With r²SCAN+rVV10, we obtain for K3BaVS5 (P63mc) a net magnetization of 0.00 μB per atom.

Calculations on tetragonal BiOI with derived from G0W0 from r²SCAN (with r²SCAN's spin-orbit coupling added) yield a calculated abs(E_g(G0W0+SOC) − 1.7 eV) of 0.66 eV.

With r²SCAN+rVV10, we obtain for K3V(O2)4 (I-42m) a D_calc of 2.96 g/cm^3, a signed distance to the hull of all other phases (positive above) of 140 meV atom⁻¹ and an E_coh of 4.03 eV per atom.

Calculations on triclinic NaPdPCl6 (P1) with r²SCAN+rVV10 yield an atomic volume of 25.6 A^3/atom.

Calculations on tetragonal intermetallic Na2Pd (I4/mcm) with DFT-r2SCAN yield an integrated solar absorptance A_sol of an optically flat surface of 39 %, a Q_LSP (−ε′/ε″) at 633 nm of 0.53, an optical reflectance for 633 nm light of 59 %, a visible light transmittance of a film 10 nm thick of 48 %, a polarised reflectance contrast ΔR at 633 nm of 27 points and a median-to-maximum ratio of the plasma frequencies along the three principal axes of 0.60.

Calculations on cubic La3MgN (lanthanum magnesium nitride) (Pm-3m) with DFT-r2SCAN yield a lowest principal value of ρ_e-ph at 300 K from the r2SCAN functional of 43.79 uOhm cm, a resistivity anisotropy ρ_max/ρ_min (r2SCAN) of 1, a phonon contribution to the resistivity at 77 K (Ziman formula, r2SCAN meta-GGA) of 8.79 uOhm cm, a phonon-limited (1/ρ)(dρ/dT) at T = 300 K from r2SCAN of 0.35 % per K, a Drude relaxation time at 300 K (r2SCAN) of 6.6 fs and an intraband plasma energy at the r2SCAN level of 4.10 eV.

With DFT-PBEsol, we obtain for PdBi2 (I4/mmm) a 300 K resistivity of 8-nm-wide square nanowires calculated with spin-orbit interaction of 64.5 uOhm cm.

With DFT-r2SCAN, we obtain for triclinic Y4Ir4B7 (yttrium iridium boride) (P1) a net magnetization of 0.00 μB per atom.

With phonons alone in PBEsol, at 300 K, we obtain for Ba3Al2Ge2 (Immm) an electronic mean free path ℓ at T = 300 K of 4.3 nm.

With DFT-r2SCAN, we obtain for rhombohedral LaNiAl4Ge2 (lanthanum nickel aluminum germanide) (R-3m) a calculated energy band gap of 0.00 eV.

With DFT-r2SCAN, we obtain for Li2GeO3 (Cc) a hydrostatic piezoelectric charge coefficient of 3.5 pC/N, a highest piezoelectric charge constant in shear of 22.0 pC/N and a max. thickness-shear k² of 15.7 %.

Calculations on orthorhombic La2Y2Sn3Si (lanthanum yttrium tin silicide) (Amm2) with DFT-r2SCAN yield an atomic volume of 28.6 A^3/atom.

Calculations on orthorhombic La2SiO4Te (Pbcm) with DFT-r2SCAN yield a conduction-band effective mass of 5.01 mₑ.

With r²SCAN, for the best-conducting or the mean polarisation, we obtain for tetragonal ordered Mg0.6Cd0.4 (P4/mbm) a lowest plasmon energy for the most conductive or the average polarisation of 9.16 eV.

With DFT-HSE06, we obtain for orthorhombic BiFeO4 (bismuth iron oxide) (Cmmm) a calculated lowest direct bandgap of 1.47 eV.

Calculations on monoclinic YCd4O(BO3)3 (Cm) with DFT-r2SCAN yield a net magnetization of 0.00 μB per atom.